Simulation summary

zircon-type hafnium orthosilicate, Al replacing Si next to Y replacing Hf, charge -1, spin 1/2, about Cs symmetry, nucleus: Hf with 8 O at 2.11 to 2.27 Å, 4.27 Å from the atom with the most spin by DD-PBE0 on HSE06 geometries → spin density integrated over the atom's Voronoi cell 0.000 electrons
gas-phase conversion of BCl2NH2 to BCl(NH2)2 via protonolysis by NH3 with release of HCl by ωB97M-V//ωB97X-D3(BJ) (remark: this method missed its lab check on activation energies) → 298 K activation enthalpy for the singlet channel measured from the separated-reactant asymptote 33.1 kJ/mol